DFT results

formula	space group	theory	remark	calculated bandgap energy [eV]	experiment
Ga4GeSb2Te	I-4	DFT-HSE06	-	1.00	-
SbAsTe₃	C2/m	QSGW	-	0.51	-
Y₄CN	Imma	DFT-r2SCAN	-	0.00	-
orthorhombic lanthanum dititanate	Cmc2₁	DFT-HSE06	-	4.44	La2Ti2O7 (P21): optical gap 4.0 eV
BeCdSn2As4	I-4	DFT-HSE06	-	0.79	-
indium tellurate	P321	DD-r²SCANH with spin-orbit coupling	-	4.23	-
AlSiP	R3m	DFT-r2SCAN	-	1.38	-
calcium beryllium nitride (Ca₂BeN₂)	I4/mmm	DFT-r2SCAN	-	1.49	-
copper gold selenide (CuAuSe₃)	C2/c	DFT-r2SCAN	-	0.00	-
Hf2TiN	Immm	DFT-r2SCAN	-	0.00	-
bismuth tungstate	Aea2	DFT-HSE06	-	3.55	-
Ti3O3N2	Cmcm	HSE06+D3	-	2.78	-
silver hafnium fluoride (Ag₇Hf₆F₃₁)	R3̄	r²SCAN0	-	5.94	-
NaScGe2O6	C2/c	DFT-HSE06	-	5.63	-
NaTa3O8	Ibam	DFT-HSE06	-	4.27	-
PbBi2S4	Pnma	DFT-HSE06	-	1.53	-
potassium copper zirconium telluride (KCuZrTe₃)	Pnma	DFT-HSE06	-	0.64	-
LiDyOSe	P4/nmm	DFT-HSE06	4f levels left out	3.50	-
radium zirconium titanium oxide (Ra₄Zr₃TiO₁₂)	P4/mmm	DFT-HSE06	-	3.33	-
SiSe	Pnma	DFT-HSE06	-	0.92	-
barium tantalum oxide (Ba₄Ta₂O₉)	P6₃/m	DFT-HSE06	-	5.65	-
Heusler Ni₂MnGe	Fm3̄m	DFT-r2SCAN	-	0.00	-
tetragonal thallium indium diselenide	I4/mcm	DFT-HSE06	-	1.21	band gap 1.21 eV (single crystal, indirect)
PrNdTe	I4/mmm	rev-vdW-DF2	4f levels left out	0.00	-